Within PET-OMAD-S+D3(BJ) (machine-learned potential), GeIBr₂ (C2/m) (under 2 GPa pressure) is found to have a mean atomic volume of 29.9 A^3/atom.